Na5Gd4Si4O16F (I-4)
functional: r²SCAN+U, at the ground state's structure
estimated depth of Ce³⁺'s 5d level below the conduction band: 0.27 eV

ScZr3N (Pm-3m), (100) surface
functional: r2SCAN
surface energy: 1.58 J/m²

BFN<sub>2</sub>Sr<sub>2</sub> (Pnma)
functional: r2SCAN
net moment: 0.00 μB per atom

AlGeZr<sub>2</sub> (010) (P2<sub>1</sub>/m)
functional: r2SCAN
work function: 3.83 eV

Zr3Te2 (I4/mmm)
functional: r²SCAN+rVV10
net moment: 0.00 μB per atom

MnO<sub>4</sub>V (Cmcm)
functional: r²SCAN+U
shear modulus: 41 GPa
Young's modulus: 109 GPa

BCoMo (Pnma)
functional: r²SCAN+rVV10
density: 9.16 g/cm³
energy above competing phases: 2 meV/atom
cohesive energy: 6.16 eV/atom
states at Fermi level: 0.26 per eV per atom

Au<sub>5</sub>CuSi (001) (P4/mmm)
functional: the study of adsorption in HSE06 (starting from r²SCAN's structures)
adsorption energy of OH by HSE06: -1.00 eV
adsorption energy of O by HSE06: 0.62 eV
adsorption energy of O less that of OH by HSE06: 1.62 eV

Cd<sub>2</sub>K<sub>2</sub>O<sub>3</sub> (P2<sub>1</sub>/c), neutral V<sub>O</sub>, O-rich growth conditions
functional: r2SCAN
defect formation energy: 2.87 eV

Hg<sub>2</sub>S<sub>4</sub>Si (I-4), P<sub>S</sub>
functional: the study of a defect (r²SCAN+rVV10, along one configuration coordinate)
room-temperature width of the acceptor's emission band: 0.42 eV
defect's Huang-Rhys factor: 21.7

AgCCsO<sub>3</sub> (Ibca)
functional: r2SCAN
density: 4.73 g/cm³
energy above competing phases: -28 meV/atom
cohesive energy: 4.68 eV/atom

CaCl2-type O<sub>2</sub>Pt
functional: r2SCAN
density: 11.72 g/cm³
energy above competing phases: -171 meV/atom
cohesive energy: 4.38 eV/atom
experiment: O2Pt (phase not stated): density = 10200 kg/m³ (298 K)

AgNbO3 (Cmcm)
functional: r2SCAN
energy of formation: -2.07 eV per atom

InO<sub>6</sub>RuSr<sub>2</sub> (31-1) (C2/m)
functional: r2SCAN
surface energy: 1.25 J/m²

Ag<sub>3</sub>SbTe<sub>3</sub> (Pnma)
functional: r²SCAN+rVV10
net moment: 0.00 μB per atom

CdRh<sub>2</sub>Sc (331) (Fm-3m)
functional: r2SCAN
surface energy: 1.75 J/m²

Au<sub>2</sub>PtSc<sub>8</sub> (C2/m)
functional: HSE06
calculated band gap: 0.00 eV

AsMo<sub>15</sub>O<sub>48</sub>Y<sub>16</sub> (P-1)
functional: r²SCAN+U
shear modulus: 70 GPa
Young's modulus: 186 GPa

MoO<sub>7</sub>P<sub>2</sub> (C2)
functional: r²SCAN+U
net moment: 0.00 μB per atom

SSe<sub>3</sub>Zn<sub>4</sub> (R3m)
functional: r2SCAN
net moment: 0.00 μB per atom

Ba<sub>2</sub>Bi<sub>3</sub>Ca<sub>2</sub> (C2/m)
functional: r²SCAN+rVV10
net moment: 0.00 μB per atom

GeMo<sub>16</sub>O<sub>64</sub>Zr<sub>7</sub> (C2/m)
functional: HSE06
calculated band gap: 4.52 eV

BCa<sub>3</sub>N<sub>3</sub> (P4/mmm)
functional: HSE06
calculated band gap: 1.31 eV

BaGeO<sub>6</sub>Te (P312)
functional: HSE06
volume: 14.6 Å³ per atom